Calculated properties

amorphous InGaZnO4 of low density (5.24 g/cm³), Ga atom (bonded to 4 O; 3.57 Å from the defect) at interstitial H (charge -1; as a hydroxyl; nearest metals Ga at 2.4 Å, Zn at 2.5 Å, Ga at 3.1 Å, Ga at 3.6 Å and Zn at 3.6 Å) by r2SCAN (remark: not checked against measurements; a learned potential made the glass; it may ionize in a larger cell; metals trap two of the electrons, and in HSE06 such forms are almost never as stable as charge +1; includes a lasting rearrangement of the glass; without the cell's charged background, about 0.2 eV higher per unit of positive charge; with the core hole its sign may differ) → Ga 1s binding energy shift in the initial-state approximation, relative to the Ga mean in the pristine film -0.43 eV, Ga 1s binding energy shift in the initial-state approximation, relative to the same atom without the defect -0.16 eV